Computed values

| Compound | Symmetry | Method | Result |
|---|---|---|---|
| monoclinic IrCuF6 | C2/c | DFT-r2SCAN | sizes of spin moments (with spin-orbit coupling, Ir) 0.24 μB; net spin moment (with spin-orbit coupling) 1.27 μB per formula unit |
| orthorhombic AuTh | Cmcm | DFT-r2SCAN | sizes of spin moments (with spin-orbit coupling, Th) 0.16 μB; net spin moment (with spin-orbit coupling) 0.44 μB per formula unit |
| tetragonal ScLaSb | I4/mmm | r²SCAN+rVV10 | sizes of spin moments (with spin-orbit coupling, La) 0.33 μB; sizes of spin moments (with spin-orbit coupling, Sc) 0.66 μB; net spin moment (with spin-orbit coupling) 1.79 μB per formula unit |
| tetragonal AlAuV | P4/nmm | DFT-r2SCAN | sizes of spin moments (with spin-orbit coupling, V) 1.13 μB |
| HgCrF6 | P-1 | r²SCAN+U | sizes of spin moments (with spin-orbit coupling, Cr) 1.63 μB; net spin moment (with spin-orbit coupling) 2.00 μB per formula unit |
| NaFeIO6 | P312 | DFT-r2SCAN | sizes of spin moments (with spin-orbit coupling, Fe) 1.66 μB; net spin moment (with spin-orbit coupling) 2.00 μB per formula unit |
| Sr2GdCu2IrO8 | P4/mmm | DFT-r2SCAN | sizes of spin moments (with spin-orbit coupling, Ir) 0.13 μB |
| tetragonal PuSb | P4/mmm | r²SCAN+rVV10 | sizes of spin moments (with spin-orbit coupling, Pu) 5.15 μB; net spin moment (with spin-orbit coupling) 5.56 μB per formula unit |
| orthorhombic RuUSi | Pnma | DFT-r2SCAN | sizes of spin moments (with spin-orbit coupling, U) 1.84 μB |
| rhombohedral Al3PtZr2 | R-3m | DFT-r2SCAN | sizes of spin moments (with spin-orbit coupling, Zr) 0.32 μB |
| trigonal Ir2CuO6 | P321 | r²SCAN+U | sizes of spin moments (with spin-orbit coupling, Ir) 0.25 μB |
| monoclinic IrAcF7 | P2_1 | DFT-r2SCAN | sizes of spin moments (with spin-orbit coupling, Ir) 0.23 μB; net spin moment (with spin-orbit coupling) 0.46 μB per formula unit |
| monoclinic IrH2Cl6 | C2/c | r²SCAN+rVV10 | sizes of spin moments (with spin-orbit coupling, Ir) 0.27 μB |
| orthorhombic IrF4 | P2_12_12_1 | DFT-r2SCAN | sizes of spin moments (with spin-orbit coupling, Ir) 0.33 μB; net spin moment (with spin-orbit coupling) 0.66 μB per formula unit |
| Rb2IrBr2Cl4 | I4/mmm | r²SCAN+rVV10 | sizes of spin moments (with spin-orbit coupling, Ir) 0.20 μB; net spin moment (with spin-orbit coupling) 0.42 μB per formula unit |
| triclinic IrAuF6 | P-1 | DFT-r2SCAN | sizes of spin moments (with spin-orbit coupling, Ir) 0.37 μB; net spin moment (with spin-orbit coupling) 1.47 μB per formula unit |